When the (0001) surface of BaAlSnH (space group P3m1) is calculated with r²SCAN+rVV10 (remark: may be polar), the E_surf is 1.0 J m-2.
When beta-lithium orthotantalate is calculated with r²SCAN+rVV10, the ΔH_f is -2.7 eV atom⁻¹.
We ran GGA-PBE on the (001) face of ThCr2Si2-type Rh2BaAs2 (space group I4/mmm) and found that its E_surf is 0.5 J m-2.
When InSr2O3Cl (space group P4/nmm) is calculated with HSE06 hybrid DFT, the calculated energy band gap is 3.7 eV.
We ran r²SCAN+rVV10 on AcSnI (space group C2/m) and found that its magnetization M is 0.0 μ_B/atom.
We ran r2SCAN meta-GGA on SrO (strontium oxide) (space group P63/mmc) and found that its density is 4.24 g/cc, its energy relative to competing phases is 86 meV/atom and its energy of cohesion is 5.21 eV atom⁻¹. Experimentally, SrO (Fm-3m) has a cohesive energy of 5.2 eV per atom (atomization enthalpy at 298 K, from measured heats, thermochemical cycle). Experimentally, SrO (cubic, Fm-3m) has a density of 4.99 g/cm³ (single crystal, 300 K).
When a hydrogen interstitial (H_i) in ZnLiRbO2 (space group I-4m2) is calculated with the study of a defect in DD-RSH-CAM (on r²SCAN's structures), the DD-RSH-CAM donor level of H_i below the conduction band minimum is 0.77 eV, the DD-RSH-CAM acceptor ionisation energy of the defect, measured from the valence band edge is 5.12 eV and the min(E_T − E_V, E_C − E_T) for the deepest defect level in DD-RSH-CAM is 0.77 eV.
When boron-doped silicon with a dopant concentration of 10^20 cm⁻³, grown at 900 °C under a hydrogen partial pressure of 10^−2.5 bar and subsequently annealed at 400 °C is calculated with our DFT code (r²SCAN), the log10 of the p-type carrier density in 1/cm³ is 20.00 and the dopant supersaturation is 0.159 eV.
When the (0001) face of Hf2PdS6 (space group P-3m1) (against: water) is calculated with r²SCAN+rVV10, the IE (semilocal DFT) is 6.13 eV and the electron affinity (semilocal DFT) is 5.23 eV.
We ran VASP (PBEsol) on Ga-doped Si (10^19.43 cm⁻³) grown at 650 °C and found that its log10 of the p-type carrier density in 1/cm³ is 19.43, its base-10 logarithm of the equilibrium solubility in cm⁻³ is 19.23 and its dopant supersaturation is 0.0469 eV.
We ran r²SCAN+rVV10 on TiBr (titanium monobromide) (space group R-3m) and found that its magnetization M is 0.0 μ_B/atom.
We ran our DFT code (r²SCAN, Freysoldt) on threefold vacancy beside Al in polar HfO2 at Δμ(O) = −2 eV and found that its trap depth E_t for the first electron is 1.50 eV, its structural relaxation energy associated with the first electron is 1.08 eV and its E_B is 1.17 eV.
When As2O5 (arsenic pentoxide) (space group C2/c) is calculated with r2SCAN meta-GGA, the electronic part of the relative permittivity at the r²SCAN level is 3.68.
We ran r2SCAN meta-GGA on YNi4In (space group F-43m) and found that its density is 8.53 g/cc, its energy relative to competing phases is -23 meV/atom, its energy of cohesion is 4.55 eV atom⁻¹ and its density of states at the Fermi level is 0.68 per eV per atom.
We ran r2SCAN meta-GGA on AlAcSi (space group Imma) and found that its density is 6.14 g/cc, its energy of cohesion is 4.52 eV atom⁻¹ and its density of states at the Fermi level is 0.224 per eV per atom.
When VTaO5 (space group C2/c) is calculated with r²SCAN+rVV10, the magnetization M is 0.0 μ_B/atom.